| Crystal | Symmetry | Functional | Result |
|---|---|---|---|
| rhombohedral CsInH | R3̄m | r2SCAN+rVV10 | number of 1s electrons per hydrogen atom in filled states 1.3; centroid of the occupied H 1s PDOS (E_F = 0) -4.00 eV |
| Sc5Ni2As | I4/mcm | r²SCAN | DOS at E_F 0.53 per eV per atom |
| Sn5W8O22 | P63/m | r2SCAN+U | minimum W–O interatomic distance 1.81 Å; minimum Sn–O interatomic distance 2.10 Å |
| orthorhombic ScCoB | Pnma | r²SCAN | R at λ = 450 nm 52 %; R at λ = 550 nm 51 %; R at λ = 633 nm 54 %; R at λ = 650 nm 54 % |
| WAlSi | Fdd2 | r²SCAN | ⟨q_Bader⟩(W) -1.04 e; ⟨q_Bader⟩(Al) 1.92 e; ⟨q_Bader⟩(Si) -0.87 e |
| orthorhombic Y₂Ag₂Al | Immm | r²SCAN | number of 4d electrons per yttrium atom in filled states 2.0; centroid of the occupied Y 4d PDOS (E_F = 0) -1.93 eV; number of 4d electrons per silver atom in filled states 9.7; centroid of the occupied Ag 4d PDOS (E_F = 0) -5.59 eV; number of 3p electrons per aluminum atom in filled states 2.8; centroid of the occupied Al 3p PDOS (E_F = 0) -2.21 eV |
| trigonal ScThI₆ | P3̄1m | r2SCAN+rVV10 | ⟨q_Bader⟩(Sc) 1.57 e; ⟨q_Bader⟩(Th) 2.10 e; ⟨q_Bader⟩(I) -0.61 e |
| rhombohedral Tl₂SrCr₂O₈ | R3̄m | r²SCAN | number of 2p electrons per oxygen atom in filled states 4.7; occupied O 2p band center relative to the valence band maximum -2.29 eV |
| orthorhombic La₄ZnSi₃ | Pmm2 | r²SCAN | nearest-neighbour Si–Si distance 2.52 Å; minimum Zn–Si interatomic distance 2.52 Å; minimum La–Si interatomic distance 3.17 Å; minimum La–Zn interatomic distance 3.19 Å |
| tetragonal Na₂CdCoO₄ | I4̄ | HSE06 | theoretical minimum vertical gap between the valence and conduction bands 2.53 eV |
| orthorhombic VRe₂O₉ | Cmc2₁ | r2SCAN+U+rVV10 | mean-field critical temperature 27 K; paramagnetic Curie–Weiss temperature -26 K; bandwidth of spin-wave excitations 14 meV; maximum spin-wave velocity 12 km/s |
| hexagonal Hf₂BBi | P6₃/mmc | r²SCAN | lightness (L*) 81; CIE a* -1; b* coordinate in CIELAB colour space 8; CIELAB chroma 8 |
| rhombohedral Ca₂Ag₁₂Al₅ | R3̄m | r²SCAN | hyperbolic window width 0.00 eV; average interband ε₂ between 800 and 2500 nm 64 |
| triclinic FeTiO₃ | P1 | r2SCAN+U | number of 3d electrons per iron atom in filled states 6.1; occupied Fe 3d band center relative to the valence band maximum -3.47 eV; number of 3d electrons per titanium atom in filled states 1.9; occupied Ti 3d band center relative to the valence band maximum -4.67 eV; number of 2p electrons per oxygen atom in filled states 5.0; occupied O 2p band center relative to the valence band maximum -4.14 eV |
| rhombohedral Ba₇Sc(BO₃)₆ | R3̄ | r²SCAN | bulk modulus K 62 GPa |
| triclinic C₁₃H₉ClO₂ | P1̄ | r2SCAN+rVV10 shifted to the HSE06 gap | refractive index in the long-wavelength limit 1.81; high-frequency dielectric constant 3.26; refractive index at 589 nm 1.86; static electronic birefringence 0.325; Δn(589 nm) 0.368; Abbe number (ν_d) 22 |
| Na2AgPuBr6 | P21/c | r2SCAN+U | net magnetization 0.50 μB/atom |
| Na3AgS2 | Ibam | r²SCAN | electron effective mass along the a axis 0.37 m₀; effective electron mass in the b direction 0.44 m₀; electron effective mass m_e* along the c direction 0.48 m₀ |
| orthorhombic Ba₃PdAs₂ | Pnma | r2SCAN+rVV10 | number of 4p electrons per arsenic atom in filled states 4.7; occupied As 4p band center relative to the valence band maximum -1.74 eV |
| perovskite-type CdVO₃ | - | r2SCAN+U | antiferromagnetic transition temperature 95 K; mean-field critical temperature 151 K; paramagnetic Curie–Weiss temperature -3.9 K; bandwidth of spin-wave excitations 110 meV; maximum spin-wave velocity 23 km/s; lowest magnon propagation speed 12 km/s |
| monoclinic NaMn₃Cl₈ | C2/m | HSE06 | theoretical band-gap energy 0.85 eV |
| cubic ErTmF₆ | Fm3̄m | r²SCAN | splitting of the top two valence bands 0.00 eV |
| trigonal CsPmCr₂O₈ | P3̄m1 | r²SCAN | minimum Cr–O interatomic distance 1.60 Å; minimum Pm–O interatomic distance 2.32 Å; minimum Cs–O interatomic distance 3.26 Å |
| monoclinic Ga₂V₂O₇ | C2/c | r2SCAN+U | elastic tensor component C44 42.1 GPa; elastic tensor component C55 57.2 GPa; elastic tensor component C66 66.3 GPa; elastic tensor component C15 22.9 GPa; elastic tensor component C25 14.6 GPa; elastic tensor component C35 -4.1 GPa |